DFT results

compound; space group; theory; result; lab value
NbHfGeO6; #44; PBE; "density 7.716 g/cm3; average nearest-neighbour interatomic distance 2.105 Å; unit-cell edge length a 3.557 Å; b-axis lattice constant 5.034 Å; lattice parameter c 10.58 Å; average Ge-site bond length (8 nearest neighbors) 2.184 Å"; -
ordered Sn1.5Ge0.5C; #156; PBEsol; "density 6.411 g/cm3; average nearest-neighbour interatomic distance 2.325 Å; unit-cell edge length a 3.551 Å; lattice parameter c 21.48 Å; average first-shell bond length around the Sn site 2.337 Å"; -
ZrWGeSi3; Amm2; PBEsol; "density 7.940 g/cm3; average nearest-neighbour interatomic distance 2.698 Å; unit-cell edge length a 4.669 Å; b-axis lattice constant 4.668 Å; lattice parameter c 8.290 Å; average Zr-site bond length (10 nearest neighbors) 2.724 Å"; -
ZrN; F-43m; LDA; "density 5.961 g/cm3; average nearest-neighbour interatomic distance 2.119 Å; unit-cell edge length a 4.895 Å; average Zr-site bond length (4 nearest neighbors) 2.119 Å"; ZrN (phase not stated): density = 7.09 g/cm³ (cubic)